Calculated properties

* monoclinic Pt7Cu5 in C2/m, #12: r²SCAN+rVV10 bulk modulus 238 GPa
* V4O5(PO4)2 in P1: r²SCAN+U bulk modulus 116 GPa
* monoclinic ZrCo3Si2 in C2/m, #12: r²SCAN+rVV10 bulk modulus 186 GPa
* tetragonal Cs2CdSnTe4 in I-4, #82: r2SCAN bulk modulus 16 GPa
* CsLaZnTe3 in Cmcm: r2SCAN bulk modulus 18 GPa
* rhombohedral CaZnTeS in R3m, #160: r²SCAN+rVV10 bulk modulus 45 GPa
* CuZn2InS4 in Pmn21: r2SCAN bulk modulus 76 GPa
* orthorhombic ordered ZnSe0.25S0.75 in Pmm2, #25: r²SCAN+rVV10 bulk modulus 78 GPa